DFT results

Crystal & System & Theory & Remark & Result \\
\hline
hydroxylated (010) face of β-phase Ga2O3 with singly coordinated OH at 5.8 nm⁻² and bridging OH at 5.8 nm⁻² & band of the antisymmetric Ga-O stretch of OH bonded to two Ga (mixed with the Ga-O stretch of OH bonded to Ga; 8 modes per cell), cell area 1.4 nm² & DFT-PBEsol & not checked against measurements; less sure, as it couples to atoms that were held; rough, from few k-points & in-plane infrared intensity Ix + Iy per cell 1400 km/mol \\
hydroxylated m-HfO2(001) (7.6 μ-OH per nm²) & band of the Mo-O stretch of O bonded to Hf and Mo (one mode per cell) at the reacting site after the step O-H* + MoO2Cl2 → O-MoO2Cl* + HCl, cell area 1.1 nm² & rev-vdW-DF2 & not checked against measurements; the product may have lower forms & integrated IR absorption intensity per cell, polarised along the surface normal 18 km/mol \\
α-cristobalite SiO2(101) with a single-silanol density of 4.9 nm⁻² & band of the O-H stretch of weakly hydrogen-bonded OH bonded to Si (the lower in wavenumber of 2 such; one mode per cell) at the reacting site before the step O-H* + Hf(NEtMe)4 → O-Hf(NEtMe)3* + HNEtMe, cell area 1.6 nm² & DFT-PBEsol & not checked against measurements & integrated IR absorption intensity per cell, polarised along the surface normal 15 km/mol \\
Si0.5Ge0.5(100)-(2×1):H (one H bonded to each dimer atom) & band of the twist of CH2 bonded to C and N (3 modes per cell) at the reacting site after the step Si-H* + Hf(NEtMe)4 → Si-Hf(NEtMe)3* + HNEtMe, cell area 1.2 nm² & r²SCAN+rVV10 & not checked against measurements; one random arrangement of the alloy; the product may have lower forms & integrated IR absorption intensity per cell, polarised along the surface normal 3.5 km/mol \\
H–Si(100)(2×1) with one Si–H bond per dimer atom & band of the umbrella of CH3 bonded to C (2 modes per cell) at the reacting site after the step Si-H* + Hf(MeCp)2Me(OMe) → Si-Hf(MeCp)2(OMe)* + CH4, cell area 1.2 nm² & r²SCAN+rVV10 & not checked against measurements; the product may have lower forms & integrated IR absorption intensity per cell, polarised along the surface normal 0.9 km/mol \\
surface-hydroxylated α-Al2O3(0001) with bridge-bonded OH at an areal density of 15.3 nm⁻² & band of the Al-O stretch of OH bonded to two Al (3 modes per cell) at the reacting site after the step O-SiMe3* + Al2Me6 → O-Al2Me5* + SiMe4 (earlier: SiMe3(NMe2) binds at O-H and loses NMe2 as HNMe2), cell area 1.4 nm² & DFT-PBEsol & not checked against measurements; the product may have lower forms; less sure, as it couples to atoms that were held; rough, from few k-points & in-plane infrared intensity Ix + Iy per cell 660 km/mol \\
clean Ru(0001) surface & band of the symmetric C-H stretch of CH3 bonded to C (one mode per cell) at the reacting site before the step Et* → CH2=CH2* + H* (earlier: Et is adsorbed alone), cell area 1.0 nm² & DFT-PBEsol & not checked against measurements & integrated IR absorption intensity per cell, polarised along the surface normal 12 km/mol \\
β-Si3N4(10-10) with NH2 and NH coverages of 4.5 and 4.5 nm⁻² & band of the Si-N stretch of NH2 bonded to Hf and Si (mixed with the rock of NH2 bonded to Hf and Si; one mode per cell) at the reacting site after the step N-H* + HfCl4 → N-HfCl3* + HCl, cell area 1.3 nm² & DFT-PBEsol & not checked against measurements; the product may have lower forms & integrated IR absorption intensity per cell, polarised along the surface normal 4.2 km/mol \\
amorphous InGaZnO4 slab bearing 6.9 OH per square nanometer of surface & band of the bend of OH bonded to Ga and Si (the higher in wavenumber of 2 such; one mode per cell) at the reacting site after the step O-SiH2(NHtBu)* + H2O → O-SiH2(OH)* + tBuNH2 (earlier: SiH2(NHtBu)2 binds at O-H and loses NHtBu as tBuNH2), cell area 1.2 nm² & DFT-PBEsol & not checked against measurements; one small patch, and a learned potential made the glass; the product may have lower forms; rough, from few k-points & in-plane infrared intensity Ix + Iy per cell 350 km/mol \\